PBE+D3(BJ) gives HfVSSe3 [P3m1, no. 156] a density of states within about 0.4 eV of the Fermi level of 0.435 states/eV per atom, a spin polarisation near the Fermi level of 57.08 % and a largest spin moment on one atom of 1.152 μB.
DFT-PBEsol predicts that TiAl2NbCo8 [P3m1] has a density of 7.872 g/cm³, a mean distance to the nearest neighbour of 2.415 Å, a lattice constant a of 4.627 Å, a lattice constant c of 7.580 Å and a mean distance from the Al site to its 16 nearest neighbours of 2.743 Å.
DFT (r2SCAN) predicts that PtNi3Si4 [Pm, no. 6] (+1.5% (001) biaxial strain, out-of-plane dimension fixed) has a mean distance to the nearest neighbour of 2.317 Å, a shortest distance from Pt to its first shell of neighbours of 2.382 Å and a longest distance from Pt to its first shell of neighbours of 2.804 Å.
DFT (r2SCAN) gives ZrSiC2 [Cm, no. 8] (remark: doubtful) an electron effective mass of 1.72 m_e.
SevenNet-0 (machine-learned potential) gives ordered Ba0.5Ca0.5TiO3 [I-42m, no. 121] a formation energy of -3.11 eV/atom.
rev-vdW-DF2 predicts that W2Mo2SeTe7 [Pm] (-0.5% uniaxial strain along [010]) has a volume of 24.8 Å³/atom.
DFT-PBE gives ordered CoNiGe0.5Si1.5 [Pm, no. 6] ([001] axis strained by +2%, remaining dimensions unchanged) a density of states within about 0.2 eV of the Fermi level of 0.355 states/eV per atom.
DFT-PBEsol gives NiZnSn2 [P-3m1, no. 164] (5 GPa) a volume of 17.8 Å³/atom.
LAK predicts that γ-MoC [P-6m2, no. 187] has a density of states within about 0.2 eV of the Fermi level of 0.183 states/eV per atom and a mean Fermi velocity of 5.967 10⁵ m/s.
DFT-PBEsol predicts that YScAlN3 [Imm2] (at 8 GPa) has a volume of 11.0 Å³/atom.
DFT (r2SCAN) predicts that a sheet of Pb2TeSe (remark: doubtful) has an ionization potential of 4.56 eV.
DFT-PBEsol predicts that famatinite Ga0.75Al0.25As (remark: without LO-TO splitting) has a highest zone-center phonon of 355 cm-1.